DFT results

Crystal; System; Theory; Remark; Result
AlN(10-10) with NH2 and H coadsorbed on all surface Al and N sites, respectively (one per site); reaction N-H* + Ti(NMe2)4 → N-Ti(NMe2)3* + HNMe2 (first ligand exchange), computational cell spanning 0.93 nm^2; HSE06-D3(BJ)//r2SCAN+rVV10; "r2SCAN+rVV10 missed its lab check on barriers; other bonds change too; the path ends above the lowest product, and the step's own rise may be far lower"; overall kinetic barrier (largest E_later − E_earlier over all pairs of states, counting desorption) 1.30 eV
H-terminated Si(100)-(2×1) with one H per dimer atom; "reaction Si-H* + Mn(iPr-amd)2 → Si-Mn(iPr-amd)* + HiPr-amd (ligand exchange on a hydrogen-ended surface; iPr-amd = N,N'-diisopropylacetamidinato), 1.18 nm² simulation cell"; r2SCAN+rVV10; not checked against measurements; overall kinetic barrier for reaction and desorption (largest cumulative climb between any state and a later one) 1.61 eV
α-quartz SiO2(10-10) with 7.6 vicinal silanols per nm²; "etch step (*O)SiF3 + HF(g) → *OH + SiF4(g) (HF breaking the last Si-O back bond, with a neighbouring group of the surface as the proton's relay; once the site has reacted with 2 HF), 1.31 nm² cell"; HSE06-D3(BJ)//r2SCAN+rVV10; "r2SCAN+rVV10 missed its lab check on barriers; a better way to the gas may need less; a higher saddle may lie on the way; other bonds change too; the saddle covers only a later part of the step"; overall barrier height (greatest energy of any state above any preceding one, desorption steps included) 0.77 eV
Ta(110) with a terrace F density of 3.3 per nm²; etch step *TaF3 + *F → TaF4(g) (the Ta is an adatom, and takes F from the terrace), in-plane supercell area: 1.23 nm2; rev-vdW-DF2//r2SCAN+rVV10; "not checked against measurements; a lower path may exist; its electronic state is in doubt; the open-shell product is less sure"; overall barrier height with desorption, max(E_j − E_i) for state j after state i 3.34 eV